Computed values

Formula	Space group	Case	Method	Remark	ω<sub>max</sub>(Γ) [cm^-1]
CdAlCl<sub>5</sub>	Immm, orthorhombic	-	optB88-vdW	without LO-TO splitting	347
ordered AlP<sub>0.5</sub>As<sub>0.5</sub>	P-4m2, tetragonal	using the Ga<sub>2</sub>PAs cell parameters	PBEsol	without LO-TO splitting	444
SrEu<sub>4</sub>Mg	P4/mmm, tetragonal	-	MACE-MPA-0 (machine-learned potential)	without LO-TO splitting	162
WTa5Ag2	P-4m2	-	EAM (force field)	without LO-TO splitting	214